Simulation summary

When La substituting for Au at the (111) coherent twin boundary in Au in Fm-3m, cubic is calculated with PBEsol on rescaled r2SCAN geometries (VASP) (remark: not checked against measurements), the E_seg at the site nearest the fault plane, negative for binding is -0.054 eV.

We ran r2SCAN+rVV10 on rescaled rev-vdW-DF2 geometries on Zn in place of one Ni atom 1.4 Å below the Al-terminated NiAl(100) surface (remark: the same calculation in rev-vdW-DF2 missed its lab check on pure metals) and found that its seg. energy (ref. like site at depth 4.3 Å, negative favors this site) is 0.00 eV.

When Ni in place of one Mo atom 1.4 Å below the Mo(100) surface is calculated with RPBE on rescaled rev-vdW-DF2 geometries (remark: the same calculation in rev-vdW-DF2 missed its lab check on pure metals; reference state: run without spin, though it may be magnetic), the seg. energy (ref. like site at depth 4.6 Å, negative favors this site) is -0.29 eV.

We ran r2SCAN meta-GGA on beryllium replacing platinum at the intrinsic stacking fault on the (111) plane in Pt in Fm-3m, cubic (remark: not checked against measurements; a lower structure may be missing) and found that its E_seg at the site nearest the fault plane, negative for binding is 0.091 eV and its segregation energy at the lowest-energy site near the fault (negative = bound) is -0.036 eV.

When Sc in place of one Ni atom 1.7 Å below the Ni/Si-terminated NiSi(111) surface (axes b < a < c, Sc relaxes off the site) is calculated with BEEF-vdW on rescaled rev-vdW-DF2 geometries (remark: the same calculation in rev-vdW-DF2 missed its lab check on pure metals; a host atom moved far off its site; metastable, as a structure with a displaced host atom lies lower; reference state: metastable, as a structure with a displaced host atom lies lower), the seg. energy (ref. like site at depth 4.0 Å, negative favors this site) is -1.29 eV.

When Be on Re's site at the I2 stacking fault on (0001) in Re in P63/mmc is calculated with PBEsol on r2SCAN geometries (remark: not checked against measurements; the reference site may not be converged), the E_seg at the site nearest the fault plane, negative for binding is 0.203 eV and the segregation energy at the lowest-energy site near the fault (negative = bound) is 0.034 eV.

When Co in an interstitial site at the intrinsic (111) stacking fault in Ge in Fd-3m, cubic (net charge +1 e) is calculated with HSE06 on r2SCAN geometries (remark: not checked against measurements), the E_seg at the most favorable fault site, negative for attraction to the fault is 0.162 eV.

When one scandium atom incorporated on the silicon sublattice of CoSi at 3.0 Å below the Co/Si-terminated (100) face is calculated with r2SCAN+rVV10 on rescaled rev-vdW-DF2 geometries (remark: the same calculation in rev-vdW-DF2 missed its lab check on pure metals; the slab may have a lower magnetic state), the seg. energy (ref. like site at depth 4.4 Å, negative favors this site) is -0.11 eV.